Simulation summary

crystal & space group & system & theory & lowest ω$_{opt}$(Γ) (< 0 if imaginary) [cm⁻¹] \\
\hline
α-Ti & P6$_{3}$/mmc & (0001) in-plane biaxial strain of -2.4% & GFN1-xTB (tight binding) & 147.9 \\